When gaseous ZrCpMe (name: (cyclopentadienyl)(methyl)zirconium) is calculated with ωB97M-V//ωB97X-D3(BJ) (remark: a ground state's spin is unsure), the Zr 4d share of the extra electron's orbital in the relaxed anion is 83 %, the C 2p share of the extra electron's orbital in the relaxed anion is 12 % and the root-mean-square radius of the extra electron's orbital in the relaxed anion is 1.8 Å.

We ran DFT (r2SCAN) on an O atom (bonded to 1 Ga and 3 Zn; 3.06 Å from the defect) at interstitial H (charge -1; as H on metal; nearest metals Zn at 1.6 Å, Zn at 1.6 Å, In at 2.7 Å, Zn at 3.1 Å and Zn at 3.2 Å) in a-InGaZnO (In:Ga:Zn = 1:3:6) (remark: such values missed their lab check; a learned potential made the glass; usually not the lowest form at this charge; includes a lasting rearrangement of the glass) and found that its quadrupole coupling C_Q of ¹⁷O is 2.08 MHz and its field-gradient asymmetry η is 0.55.

When a surface Ga atom (bonded to 3 O, and to O of the adsorbate; 1.3 Å below the adsorbate-free surface's top heavy atom) beside intact adsorbed CO2 on OH-terminated amorphous InGaZnO4 (6.9 OH nm⁻²) (at a coverage of 0.86/nm²) is calculated with r2SCAN on r2SCAN+rVV10 geometries (remark: one small patch, and a learned potential made the glass; the surface is metastable, as it has a lower form; at best metastable, as a reacted form is lower; a bond of the surface opens), the Bader charge of Ga (ground state) is 1.91 e and the Bader charge of Ga (with the core hole, counting its charge) is 2.31 e.

When an O vacancy (charge +1; the missing O was bonded to 1 In and 2 Zn; nearest metals Zn at 1.9 Å, In at 2.0 Å, Zn at 2.4 Å, Zn at 2.8 Å and In at 3.4 Å) in amorphous In-Ga-Zn oxide (In:Ga:Zn = 1:1:2) is calculated with hybrid DFT (HSE06) (remark: not checked against measurements; a learned potential made the glass), the energy relative to the mean of the two neighbouring charge states (positive if this form is never stable) is 0.81 eV.

When an O atom (bonded to 2 In and 1 Ga; to 3 In and 1 Ga without the defect; 3.08 Å from the defect) at an O vacancy holding one H (charge -1; as H on metal; the missing O was bonded to 4 In; nearest metals Ga at 1.6 Å, In at 2.2 Å, In at 2.3 Å, In at 2.6 Å and In at 3.7 Å) in amorphous In-Ga oxide (In:Ga = 3:1) is calculated with LAK on r2SCAN geometries (remark: such values missed their lab check; a learned potential made the glass; it may ionize in a larger cell; metals trap two of the electrons, and in HSE06 such forms are almost never as stable as charge +1), the quadrupole coupling C_Q of ¹⁷O is 3.25 MHz.

When a pair of neutral Mg and Pd atoms in vacuum (lowest electronic state found, classical scattering, repulsive part of the potential, vs. center-of-mass energy) is calculated with scalar-relativistic Hartree-Fock (remark: not checked against measurements), the momentum-transfer cross section (at 100 eV) is 3.58 Å², the momentum-transfer cross section (at 300 eV) is 2.13 Å², the momentum-transfer cross section (at 1000 eV) is 1.06 Å² and the momentum-transfer cross section (at 3000 eV) is 0.503 Å².

When Sc/Nb co-doped orthorhombic Pbcn HfO2 with 12.5% Sc and 12.5% Nb on the cation sites (zero stress, one Hf24Sc4Nb4O64 special quasirandom structure (SQS)) is calculated with DFT (r2SCAN) (remark: not checked against measurements), the shortest edge of the pseudocubic cell is 4.879 Å, the middle edge of the pseudocubic cell is 5.201 Å and the longest edge of the pseudocubic cell is 5.730 Å.

We ran ωB97X-D3(BJ) on gaseous PF2⁺ (singlet, cation of: phosphorus difluoride) and found that its P-F distance (center to ligand) is 1.507 Å and its F-P-F angle is 103 degrees.

We ran PBEsol on HSE06 geometries on Fe on Si's site in diamond cubic Si [Fd-3m] (charge +1, spin 3/2, about Cs symmetry, nucleus: Si with 4 Si at 2.36 to 2.38 Å, 3.8 Å from the atom with the most spin, mean of 2 alike) (remark: not fully relaxed; another electronic state than HSE06's; may be spin-contaminated; not a gapped ground state in this method; sensitive to the k-mesh; the isotropic part lacks core polarization) and found that its isotropic ²⁹Si hyperfine coupling a is -3.79 MHz and its axial ²⁹Si hyperfine coupling b (A∥ = a + 2b) is -0.59 MHz.

When Ta(NtBu)(NEt2)3 adsorbed on bare Ir(111) (molecularly adsorbed at 0.63 per nm²) is calculated with rev-vdW-DF2, the shortest bond from adsorbate Ta to surface Ir is 2.56 Å.

When a surface Co atom (bonded to 9 Co, and to I of the adsorbate; 0.1 Å above the adsorbate-free surface's top heavy atom; one of 3 alike) beside reacted EtI (split into C2H5 (on Co) and I (on Co)) on adsorbate-free Co (0001) facet (at a coverage of 1.19/nm²) is calculated with r2SCAN on r2SCAN+rVV10 geometries (remark: other products may be lower), the Bader charge of Co (ground state) is 0.04 e, the Bader charge of Co (with the core hole, counting its charge) is -0.07 e, the local spin moment of Co (ground state) is 1.81 μB and the local spin moment of Co (with the core hole) is 0.50 μB.

When a pair of neutral Cr and Pb atoms in vacuum (lowest potential curve found, separated-atom asymptote set to zero) is calculated with scalar-relativistic CCSD(T) (remark: not checked against measurements; lacks spin-orbit coupling, which matters here), the interaction energy (1.6 Å apart) is 16.26 eV, the interaction energy (1.8 Å apart) is 6.394 eV, the interaction energy (2 Å apart) is 2.053 eV, the interaction energy (2.2 Å apart) is 0.118 eV and the interaction energy (2.4 Å apart) is -0.830 eV.